Computed values

PBE+D2 predicts that orthorhombic AlB₇N₈ (Cmm2) (-1.5% strain applied along the [100] axis) has a calculated E_g (direct) of 4.027 eV. PBEsol gives orthorhombic FeCoPt (Imm2) an average volume per atom of 12.4 Å3/atom. PET-MAD-S 1.6 (machine-learned potential) gives a free-standing 2D crystal of platinum ditelluride (uniaxial strain of +1.5% parallel to the shortest primitive vector) an energy difference ΔE with respect to the unstrained lattice of 1.593 meV atom⁻¹ and a uniaxial stress (tension positive) of 0.732 N/m. PET-MAD-S 1.6 (machine-learned potential) gives Sb (Im-3m) a shear modulus (VRH average) of 15.11 GPa, a Hill-averaged Young's modulus of 41.69 GPa, a Poisson's ratio (Hill) of 0.379, a longitudinal wave speed c_L in a polycrystal of 3.208 km s⁻¹, a speed of sound (shear waves, polycrystal) of 1.416 km s⁻¹ and a θ_D from elastic constants of 159.0 K. As measured, Sb (R-3m) has a Young's modulus of 77.9 GPa (as-cast), a Poisson's ratio of 0.33 (293 K), a transverse speed of sound of 1800 m/s (295 K) and a Debye temperature of 211 K (low-temperature value). As measured, Sb (rhombohedral, R-3m) has a longitudinal speed of sound of 3140 m/s (293 K). As measured, Sb (trigonal, R-3m) has a shear modulus of 20 GPa. PBE gives MoPtS4 (P-6m2) (-1.6% uniaxial strain along [11-20]) an electronic density of states near the Fermi level (within about 0.2 eV) of 0.553 states/eV per atom. PBEsol predicts that Ti3Co3Ge2Si (P-6) (-1% biaxial strain in the (0001) plane) has a lattice constant a of 5.974 Å, a unit cell dimension c of 3.761 Å, a density of 7.053 g cm⁻³, a mean distance to the closest neighbouring atom of 2.387 Å, a smallest first-neighbour distance of silicon of 2.272 Å and a first-shell Si bond distance (max.) of 2.557 Å. r²SCAN gives trigonal Na₂VF₆ (P3̄m1) a magnetic moment per atom of 0.11 μ_B/atom. HSE06@PBE predicts that tetragonal SrAgSeBr (P4/nmm) has a calculated E_g (direct) of 1.494 eV. MACE-MPA-0 (machine-learned potential) predicts that monoclinic TiVO₄ (P2₁/c) (biaxially strained by +1% in the (001) plane) has an energy difference ΔE with respect to the unstrained lattice of 1.981 meV atom⁻¹ and an average in-plane stress (tensile positive) of 2.897 GPa. HSE06@PBE gives monoclinic Si₂GeN₄ (P2₁/m) (+3.6% shear, axes [100] and [010]) a calculated band-gap energy of 4.95 eV. PBEsol gives monoclinic Nb₂W₅ (C2/m) (+2% strain applied along the [100] axis) a lattice constant a of 9.731 Å, a b lattice parameter of 4.467 Å, a unit cell dimension c of 5.249 Å, a density of 16.17 g cm⁻³, a mean distance to the closest neighbouring atom of 2.734 Å and a smallest first-neighbour distance of niobium of 2.737 Å. GLLB-SC predicts that β-trigermanium tetranitride (P6₃/m) has an effective mass of electrons of 0.25 mₑ. PBEsol predicts that monoclinic ordered W₀.₅Mo₀.₅Si₂ (C2/m) (biaxially strained by -4.5% in the (001) plane) has an average volume per atom of 12.5 Å3/atom. HSE06@PBE predicts that hexagonal ordered Na₀.₅Li₀.₅Se (P6₃/mmc) has a calculated band-gap energy of 1.06 eV. PBE predicts that rhombohedral Ta₈C₅ (R3̄m) has an average volume per atom of 13.2 Å3/atom. LAK gives tetragonal Ga₃AsSb₂ (I4̄m2) (biaxially strained by -1.5% in the (001) plane) (remark: doubtful) an energy difference ΔE with respect to the unstrained lattice of 3.194 meV atom⁻¹.